Calculated properties

Ba2Cd(BO3)2 in C2/m, monoclinic
functional: the Bethe-Salpeter equation for an X-ray absorption spectrum (on r²SCAN's bands)
cross-section at the first peak of the B K edge by the Bethe-Salpeter equation: 7.40 Mb